compound  space group  case  theory  density of states within about 0.4 eV of the Fermi level [states/eV per atom]
MgW₂O₆  Pmn2₁, No. 31  Mg-site Ca, substituted fraction x = 1/4  r²SCAN+SOC  0.277